DFT results

Task: estimate the r2SCAN+rVV10 result for monoclinic AgTl₂Rb₃Cl₆ [C2/m].
Answer: energy above the ground-state hull 53 meV per atom, cohesive energy 3.13 eV atom⁻¹, calculated density 4.39 g/cm3 and ΔHf (incl. SOC) -1.579 eV atom⁻¹

Q: What does r2SCAN+U give for monoclinic FeNi₄Li₅O₁₀ [C2/m]?
A: The site-projected magnetic moment of Fe is 3.97 μ_B.

Q: What does r²SCAN give for tetragonal Pd₁₂Mn₃Mo [P4/mmm]?
A: The main component Vzz of the EFG tensor at Mo is 1.52 ×10²¹ V/m², the (Vxx − Vyy)/Vzz at the Mo site is 0.00, the modulus of the molybdenum nuclear quadrupole coupling e²Qq/h is 0.811 MHz and the highest NQR transition frequency for Mo is 0.243 MHz.

Q: What does r²SCAN give for monoclinic TaYb₃O₆ [C2/m]?
A: The total DOS at the Fermi energy calculated with SOC is 1.62 per eV per atom.

Q: What does r²SCAN give for monoclinic Pd₅Te₂ [C2/c]?
A: The formation enthalpy is -0.27 eV atom⁻¹.

Q: What does r2SCAN+rVV10 give for Te2Se [P-3m1]?
A: The worst-axis ρ0λ is 25.6 ×10⁻¹⁶ Ω m².

Task: estimate the r2SCAN+rVV10 result for C6H15N3OP2 [P-3].
Answer: electron eff. mass (ab plane) 1.8 m_0 and conduction-band effective mass along c 13 m_0

Task: estimate the r²SCAN result for orthorhombic ZnPtPd [Cmmm].
Answer: total DOS at the Fermi energy calculated with SOC 0.42 per eV per atom

Q: What does r2SCAN+U give for trigonal SnMnF₆ [P312]?
A: The average spin moment per Mn atom including induced moments is 5 μ_B.

Task: estimate the r2SCAN+rVV10 result for C8H6AgNO2 [P21/c].
Answer: average electron effective mass 5.80 m_0

Task: estimate the r²SCAN result for orthorhombic Al₃PdY [Pnma].
Answer: shear elastic modulus 53.8 GPa, Young's modulus 137 GPa, Poisson's ratio σ 0.27, calculated density 4.89 g/cm3, bulk modulus B 99.2 GPa and universal elastic anisotropy (AU) 0.23

Q: What does r²SCAN give for hexagonal CuSe₂ [P6₃/mmc]?
A: The interband part of Im ε(ω) at a photon energy of 3 eV is 7.5 and the interband part of Im ε(ω) at a photon energy of 5 eV is 5.4.

Task: estimate the r2SCAN+U+rVV10 result for RbMgCrCl6 [P312].
Answer: mh (∥ ab) 7.4 m_0 and hole effective mass along c 12 m_0

Q: What does r²SCAN give for CsSr2AtO6 [R3]?
A: The electron effective mass for density of states calculations is 1.0 m_0, the effective DOS Nc (T = 300 K) is 2.7e+19 per cm³, the energy offset of the second conduction band from the first is 3.90 eV, the hole effective mass mp* is 9.0 m_0, the m*_DOS,h is 7.4 m_0 and the Nv at 300 K is 5.1e+20 per cm³.

Q: What does r²SCAN give for cubic InIrRhY [F4̄3m]?
A: The total DOS at the Fermi energy calculated with SOC is 0.23 per eV per atom.

Q: What does r2SCAN+rVV10 give for trigonal Bi₃TeCl₇ [P3m1]?
A: The energy separation between the two highest valence bands is 0.19 eV.

Q: What does r²SCAN give for hexagonal Ga₄YLi [P6̄m2]?
A: The CIE L* is 81, the color coordinate a* is 2, the CIE b* is 0.00 and the colour coordinate C* (CIELAB) is 2.

Q: What does r²SCAN give for Ag2SbS3 [Immm]?
A: The barycentre of the filled part of the S 3p band referenced to the Fermi energy is -3.35 eV.

Task: estimate the r²SCAN result for tetragonal Au₅Mn₃ [P4/mmm].
Answer: formation enthalpy -0.31 eV atom⁻¹

Q: What does r²SCAN give for tetragonal Zn₄Pt₄Pd₅ [I4/m]?
A: The atomic volume is 14.5 Å3/atom.

Q: What does r²SCAN give for monoclinic IrRh₂S₆ [C2/m]?
A: The rhodium 4d density of states at the Fermi energy per eV per rhodium atom is 0.28, the iridium 5d density of states at the Fermi energy per eV per iridium atom is 0.22 and the sulfur 3p density of states at the Fermi energy per eV per sulfur atom is 0.20.

Task: estimate the r²SCAN result for HfCo4Rh [F-43m].
Answer: unscreened Drude plasma frequency ħω_p 3.34 eV, energy of the lowest-lying plasmon 9.58 eV, −ε′/ε″ (633 nm) 0.32, solar absorptance of an opaque sample 35 %, luminous transmittance T_lum for a 10 nm thin film 22 % and absorptive part ε2 of the interband dielectric function averaged from 800 to 2500 nm 64

Task: estimate the r²SCAN result for Pd4In3Ga4 [Immm].
Answer: unscreened Drude plasma frequency ħω_p 5.79 eV, smallest principal Drude plasma energy ħω_p 5.35 eV, energy of the lowest-lying plasmon 13.30 eV, −ε′/ε″ (633 nm) 0.63, solar absorptance of an opaque sample 30 % and luminous transmittance T_lum for a 10 nm thin film 25 %

Task: estimate the r²SCAN result for monoclinic TcNa₄N₃ [Cc].
Answer: ⟨q_Bader⟩(Na) 0.84 e, ⟨q_Bader⟩(Tc) 1.10 e and ⟨q_Bader⟩(N) -1.48 e

Task: estimate the r2SCAN+rVV10 result for GeAsP [P1].
Answer: first-neighbor distance r(P–P) 2.20 Å, Ge–P nearest-neighbor distance 2.32 Å and As–P nearest-neighbor distance 2.37 Å

Q: What does r2SCAN+rVV10 give for C16H10CoN12 [C2/m]?
A: The elastic constant C46 is 1.1 GPa.

Q: What does r²SCAN give for the 193Ir Mössbauer spectrum of tetragonal Ir₂Rh [P4/mmm]?
A: The site-averaged isomer shift δIS (rel. to Ir metal) is 0.26 mm/s.

Task: estimate the r²SCAN result for YTaC2 [Pnma].
Answer: Ta–C nearest-neighbor distance 2.13 Å and Y–C nearest-neighbor distance 2.50 Å

Q: What does r2SCAN+rVV10 give for monoclinic C₄H₁₆Cl₂N₂O₁₀ [P2₁/c]?
A: The main component Vzz of the EFG tensor at N is -2.33 ×10²¹ V/m², the (Vxx − Vyy)/Vzz at the N site is 0.84, the modulus of the nitrogen nuclear quadrupole coupling e²Qq/h is 1.15 MHz, the highest NQR transition frequency for N is 1.11 MHz, the main component Vzz of the EFG tensor at Cl is -0.45 ×10²¹ V/m² and the (Vxx − Vyy)/Vzz at the Cl site is 0.53.

Task: estimate the r2SCAN+U shifted to the HSE06 gap result for triclinic K₂Mn(SO₄)₂·2H₂O [P1̄].
Answer: static index of refraction (electronic only) 1.56, electronic contribution to the dielectric constant 2.43, index of refraction n for 589 nm light 1.57, optical anisotropy Δn in the long-wavelength limit 0.020, birefringence at a wavelength of 589 nm 0.021 and reciprocal dispersive power 78

Q: What does r²SCAN give for Sc3P2S [Immm]?
A: The interband part of Im ε(ω) at a photon energy of 3 eV is 9.3 and the interband part of Im ε(ω) at a photon energy of 5 eV is 8.1.

Task: estimate the r2SCAN+rVV10 shifted to the HSE06 gap result for C4H4N6 [Fdd2].
Answer: static index of refraction (electronic only) 1.74, electronic contribution to the dielectric constant 3.01, index of refraction n for 589 nm light 1.77, optical anisotropy Δn in the long-wavelength limit 0.267, birefringence at a wavelength of 589 nm 0.282 and reciprocal dispersive power 33